First-principles data

Q: What does DFT-r2SCAN give for V<sub>6</sub>CoPt (Pm-3, No. 200)?
A: The distance between nearest vanadium atoms is 2.30 Å, the first-neighbor distance r(V–Co) is 2.62 Å and the first-neighbor distance r(V–Pt) is 2.65 Å.

Q: What does DFT-r2SCAN give for Cr<sub>6</sub>BC<sub>3</sub> (Amm2, No. 38)?
A: The first-neighbor distance r(Cr–C) is 1.93 Å and the first-neighbor distance r(Cr–B) is 2.05 Å.

Task: estimate the DFT-r2SCAN result for V<sub>5</sub>NiRu<sub>6</sub> (Immm, No. 71).
Answer: first-neighbor distance r(V–Ru) 2.49 Å and first-neighbor distance r(Ni–Ru) 2.61 Å

Q: What does DFT-r2SCAN give for Zr2ZnB2 (Cmmm, orthorhombic)?
A: The distance between nearest boron atoms is 1.78 Å, the first-neighbor distance r(Zr–B) is 2.48 Å and the first-neighbor distance r(Zn–B) is 2.69 Å.